| crystal | system | functional | remark | result |
|---|---|---|---|---|
| regular near-interface Si–Si bond in SiO<sub>2</sub>/Si(001) model 3 | 1.6 Å into the Si from interface 1, total charge 0, reaction: Si-Si + HCl → Si-Cl + H-Si | DFT (r2SCAN) | one path at one site in one model; more than one step, with one saddle converged; only H's modes are counted; not checked against measurements | ZPE correction to the forward barrier (H) -0.087 eV; change in forward barrier height due to zero-point energy, deuterated -0.061 eV; zero-point energy correction to the reverse barrier for hydrogen -0.092 eV; zero-point shift of the backward barrier, ²H -0.065 eV; ΔZPE of reaction for H 0.005 eV; change in reaction energy due to zero-point energy, deuterated 0.004 eV |
| V-doped 4H-SiC (P6₃mc, 1.3×10²¹ cm⁻³, 2.78% of Si sites substituted) | neutral dopant in a periodic supercell, quasi-cubic site with 4 C neighbors, undoped r2SCAN lattice parameters, C<sub>s</sub> site symmetry, without SOC | DFT (r2SCAN) | not checked against measurements; another form is close in energy, and other methods may prefer it | band centre of the lowest spin-minority V d band within the conduction band, measured from the valence band maximum 3.09 eV; low-energy edge of the first minority-spin vanadium d level in the conduction band, referenced to the valence band top 2.36 eV; upper band edge of the lowest minority-channel V d state in the conduction band relative to the VBM 3.83 eV; filling of the lowest minority-spin V d level in the conduction band 0.0 %; share on V of the lowest minority-spin V d level in the conduction band 60 % |
| amorphous In-Zn-O with In:Zn = 2:1 | O atom (bonded to 3 In and 1 Zn; 3.91 Å from the defect) at an O vacancy (charge 0; the missing O was bonded to 4 In; nearest metals In at 1.4 Å, In at 2.0 Å, In at 2.4 Å, In at 2.8 Å and Zn at 3.7 Å) | DFT (r2SCAN) | such values missed their lab check; a learned potential made the glass; the sign means little, as η is near 1 | ¹⁷O quadrupolar coupling constant C_Q -3.22 MHz; electric field gradient asymmetry parameter 0.97 |
| diffusion of the Si vacancy along the coincidence interface of Si-terminated NiSi2(111) with O-terminated α-quartz SiO2(0001) | 7:4 surface unit cells, twist angle 19.1°, in-plane strain in SiO<sub>2</sub> of 2.4% and 2.4% | DFT (PBEsol) | the same calculation in r2SCAN missed its lab check; an idealized interface | ΔE<sub>seg</sub> (reference: same defect in bulk NiSi<sub>2</sub>, negative = segregation favored) 0.15 eV |